{"compound": "AlCo", "space_group": "Pm-3m", "system": "site-exchange disorder, Bragg–Williams order parameter 0.00, with 1 for perfect order and 0 for complete disorder, initialized ferromagnetically", "method": "GGA-PBEsol", "remark": "the lattice partly rebuilt itself on relaxing; a cell changed shape, which a film might not allow", "typical dNN(Al–Al) [Å]": 2.57, "typical nearest-neighbor distance from Al to Co [Å]": 2.38, "typical dNN(Co–Co) [Å]": 2.44}